Simulation summary

| formula | case | functional | remark | result |
|---|---|---|---|---|
| a-Si$_{3}$N$_{4}$ with 4.3 NH$_{2}$/nm² and 4.3 NH/nm² | reaction N-H* + MoCl5 → N-MoCl4* + HCl at a full inhibitor layer of benzenethiol (bound by PhSH + NH2* → C6H5S* + NH3; 3.4 per nm²), 1.16 nm² cell, gas at 10 Pa | transition-state theory on rev-vdW-DF2//r2SCAN+rVV10 | not checked against measurements; its edge-sharing tetrahedra may be unusually reactive; one patch of a glass that a learned potential made; the slab has a lower form; with estimated vibrations | base-10 logarithm of the per-site net rate in s⁻¹ at 250 °C, assuming no competing reactions -22.1; base-10 logarithm of the per-site net rate in s⁻¹ at 400 °C, assuming no competing reactions -17.6; base-10 logarithm of the per-site net rate in s⁻¹ at 550 °C, assuming no competing reactions -14.8 |
| Si (silicon) | $\mathrm{Zn_{Si}}$–$\mathrm{Zn_{Si}}$ complex, charge +1, spin 1/2, about C2h symmetry, nucleus: Si with 4 Si at 2.34 to 2.36 Å, 2.34 Å from the atom with the most spin, mean of 4 alike | PBEsol on HSE06 geometries | probably depends on the cell's size; sensitive to the k-mesh; the isotropic part lacks core polarization | ²⁹Si isotropic hyperfine coupling constant 1.06 MHz; anisotropic ²⁹Si hyperfine constant b (A∥ = a + 2b) -1.67 MHz |
| Hf in place of one Pd atom 1.9 Å below the Pd(100) surface | - | rev-vdW-DF2 | - | height of the hafnium atom over the uppermost atoms of the pristine surface -1.83 angstrom; deviation of the hafnium atom from the regular lattice position 0.10 angstrom; shortest Hf–Pd distance 2.73 angstrom; Bader effective charge of Hf 1.71 e; max. host atom displacement 0.06 angstrom |
| free-standing ($\bar{1}$01) slab of monoclinic (P21/c) ZrO$_{2}$ with 8 cation layers | at +1.5% biaxial strain, bare | HSE06 on r2SCAN+rVV10 geometries | not checked against measurements; the k-mesh can miss a band edge | ionization energy averaged over both surfaces 7.30 eV; mean electron affinity of the two faces 1.82 eV; computed VBM–CBM gap (counting any surface states) 5.5 eV |
| the aqueous oxidation of the Ge-Si bond of Ge(SiH3)(OH)2-SiH3 (a cluster model of SiGe) by H2SO5 | 3 further explicit waters, etchant at 1 mol/L, its parts already together, multistep oxidation | ωB97M-V/SMD//B3LYP-D4 | this method missed its lab check; a lower path may exist; ωB97M-V's barriers for Ge and SiGe are far above those from measured etch rates | gas-phase electronic component of the free-energy barrier at 25 °C 41.8 kJ/mol; continuum solvation contribution to the Gibbs energy of activation at 25 °C -0.9 kJ/mol; ΔZPVE term in ΔG‡ (25 °C) 0.1 kJ/mol; thermal enthalpy contribution to the Gibbs free energy of activation at 25 °C 1.0 kJ/mol; −TΔ‡S (25 °C) 52.3 kJ/mol |
| gaseous SbH2(vinyl) | name: dihydrido(vinyl)antimony | CCSD(T)//ωB97X-D3(BJ) | not checked against measurements | IP_vert 9.29 eV; adiabatic IP (cation undergoes rearrangement) 7.57 eV |
| decomposition of chemisorbed or physisorbed Ti(NH$_{3}$)Br to surface-bound Ti(NH$_{3}$) and Br on N/Ti-terminated TiN(100) | - | harmonic transition-state theory on r2SCAN+rVV10//rev-vdW-DF2 | the same calculation in rev-vdW-DF2 missed its lab check on barriers | decadic logarithm of the forward rate coefficient in s⁻¹ at 200 °C -0.2; decadic logarithm of the forward rate coefficient in s⁻¹ at 300 °C 2.3; decadic logarithm of the forward rate coefficient in s⁻¹ at 400 °C 4.0 |
| monoclinic (P21/c) HfO2 with Y on 12.5% of the cation sites and compensating vacancies on 3.12% of the O sites, with the dopants filling adjacent cation planes in turn, normal to the polar phase's c axis | stress-free, Hf28Y4O62 cell | r2SCAN+rVV10 | - | mass density 9.466 g/cm³; effective polar vibrational mode frequency 322 cm⁻¹ |
| amorphous InGaZnO$_{4}$ quenched at 270 K/ps | Ga atom (bonded to 4 O; to 5 O without the defect; 2.07 Å from the defect) at an O vacancy (charge +2; the missing O was bonded to 2 Ga and 1 Zn; nearest metals Ga at 2.1 Å, Ga at 2.7 Å, Zn at 2.7 Å, Ga at 3.4 Å and Zn at 3.9 Å) | r²SCAN | such values missed their lab check; a learned potential made the glass | NQCC C_Q for Ga-71 10.4 MHz; electric field gradient asymmetry parameter 0.81 |
| V_O defect in the interface region of SiO$_{2}$ on Si(001) | 0.0 Å into the Si from interface 1, total charge 0, reaction: Si-Si + H2 → Si-H + H-Si | HISS | one path at one site in one model; the reactants have a lower arrangement; the products have a lower arrangement; not checked against measurements | ΔE$_{rxn}$ -0.27 eV |
| Si$_{0.75}$Ge$_{0.25}$(001)/SiO$_{2}$ interface with Si$_{0.75}$Ge$_{0.25}$ pseudomorphically strained to Si | Si dangling bond (backed by two Si and one Ge, a model of the Pb1 centre) near the interface, 1.0 Å into the Si0.75Ge0.25 from interface 1, total charge 0, reaction: Si-H + HF → Si-F + H2 | HSE | one path at one site in one model; not checked against measurements | energy at the top of the reaction barrier, taking the isolated uncharged passivated site plus HF in vacuum as zero 1.71 eV; asymptotic reaction energy (separated reactants to separated products) -0.62 eV |
| interfacial Ag in the Cu(111)/SiO$_{2}$(0001) coincidence interface (crystalline SiO$_{2}$, α-quartz structure, O-terminated) | one solute atom per 0.66 nm², matched at 4:1 surface cells, rotated by 0°, SiO2 strained by 2.8% and 2.8% | GGA-PBEsol | not checked against measurements; an idealized interface, with no sites tried inside the SiO2 | E$_{seg}$,min (from a bulk Cu substitutional site, negative if bound) -0.25 eV |